Computed values

| Compound | Symmetry | System | Theory | Remark | Result | lab value |
|---|---|---|---|---|---|---|
| ordered Ge0.75Sn0.25 | P3m1 | - | LDA+SOC | - | D(E) averaged from about 0.2 eV below to about 0.2 eV above EF 0.103 states/eV per atom | - |
| L12 Fe3Ga | - | -1.6% axial strain in the [001] direction | PBE | - | D(E) averaged from about 0.2 eV below to about 0.2 eV above EF 0.459 states/eV per atom; spin polarisation near the Fermi level -34.16 %; highest spin moment of any atom 2.416 μ_B; strain-induced change in total energy 0.417 meV atom⁻¹; uniaxial stress (tension positive) -0.661 GPa | unstrained Fe3Ga (Fm-3m): ordered moment 2.18 μB (for Fe, 298 K, site D) |
| GaAl2NAs2 | P3m1 | - | PBE | - | D(E) averaged from about 0.2 eV below to about 0.2 eV above EF 0.076 states/eV per atom | - |
| Ti2SiTe6 | C2/m | - | PBEsol | - | D(E) averaged from about 0.2 eV below to about 0.2 eV above EF 0.458 states/eV per atom | - |
| SnGeO2S2 | Cmmm | - | LDA | doubtful | D(E) averaged from about 0.2 eV below to about 0.2 eV above EF 0.211 states/eV per atom | - |
| Ag2Hf2O5 | P4/mmm | - | revTPSS | doubtful | D(E) averaged from about 0.2 eV below to about 0.2 eV above EF 0.059 states/eV per atom | - |
| Ru2O3 | R-3c | - | LDA | - | D(E) averaged from about 0.2 eV below to about 0.2 eV above EF 0.668 states/eV per atom | - |
| BaSrZrNbO6 | P4mm | - | PBE | - | D(E) averaged from about 0.2 eV below to about 0.2 eV above EF 0.233 states/eV per atom | - |
| WRu3 | Pm-3m | on the lattice of NbRu3 | PBE | - | D(E) averaged from about 0.2 eV below to about 0.2 eV above EF 0.903 states/eV per atom; average Fermi velocity 4.877 10⁵ m/s; G_VRH 155.8 GPa; E_VRH 394.6 GPa; c11 416.0 GPa; c12 213.8 GPa | - |
| Li2BC2 | I4/mmm | - | PBE | - | D(E) averaged from about 0.2 eV below to about 0.2 eV above EF 0.286 states/eV per atom | - |
| Ni5Zn4Sn | P4/mmm | - | PBEsol | - | D(E) averaged from about 0.2 eV below to about 0.2 eV above EF 0.534 states/eV per atom | - |
| Hg2B | Pnnm | constrained to the Ag2B lattice | PBEsol | - | D(E) averaged from about 0.2 eV below to about 0.2 eV above EF 0.331 states/eV per atom | - |